With HISS, we obtain for substitutional Ge on the Sn site in thoreaulite (O6SnTa2) (1 of 4 replaced) a calculated widest band gap in the vicinity of the Fermi level of 3.521 eV and a calculated E_LUMO − E_HOMO of 3.521 eV.

With HSE06+D3(BJ), we obtain for substitutional Br on the S site (site 2 of 7) in S7SeTa3W (Cm, #8) (1 of 21 replaced) a near-Fermi-level density of states (DOS, window half-width ≈ 0.4 eV) of 0.391 states/eV per atom.

Calculations on Co4Se4BrCl3 (P1) with SCAN+rVV10 (remark: doubtful: it includes the strain energy of another functional's geometry) yield an E_f of -0.66 eV atom⁻¹.

With r²SCAN, we obtain for the (100) surface plane of C5NbZr5 (C2/m, #12) (film thickness 9.8 Å) a near-Fermi-level density of states (DOS, window half-width ≈ 0.2 eV) of 0.395 states/eV per atom.

With GGA-PBEsol, we obtain for Ge4Ni2TiV (I4/mmm, #139) an E_f of -0.29 eV atom⁻¹.

With WC, we obtain for the (11-20) surface plane of AlAuS2 (R-3m, #166) (film thickness 12.3 Å) (remark: doubtful: it includes the strain energy of another functional's geometry) a surface energy of 0.59 J/m2.

With GGA-PBEsol, we obtain for Al3Ga3PSb5 (Pmm2, #25) a calculated widest band gap in the vicinity of the Fermi level of 0.383 eV and a calculated E_LUMO − E_HOMO of 0.383 eV.

Calculations on the (0001) surface plane of hexagonal close-packed barium metal (film thickness 7.1 Å) with r²SCAN yield a surface energy of 0.33 J/m2.

With HSE06, we obtain for a neutral vacant Sc site (next to 6 Cu, 2 Mg and 6 Sc) in Cu5MgSc6 (Cmmm, #65) (36 atoms per supercell) a near-Fermi-level density of states (DOS, window half-width ≈ 0.4 eV) of 0.567 states/eV per atom.

Calculations on a neutral Ru-on-Ti antisite (site 3 of 3) in NbRu6Ta2Ti3 (I4mm, #107) (24-site supercell, all Δμ = 0 relative to the elemental phases) with HSE06 (remark: doubtful: it includes the strain energy of another functional's geometry) yield a formation energy of 1.50 eV.

With r²SCAN+SOC, we obtain for substitutional Sb on the Te site in GeSc2Te (R3m, #160) (1 of 7 replaced) a near-Fermi-level density of states (DOS, window half-width ≈ 0.4 eV) of 0.294 states/eV per atom.

Calculations on Si substituting for Sn in SrSnO3 (Cmcm) (1 in 6) with r²SCAN+rVV10 (remark: doubtful: it includes the strain energy of another functional's geometry) yield a substitution energy of -1.50 eV.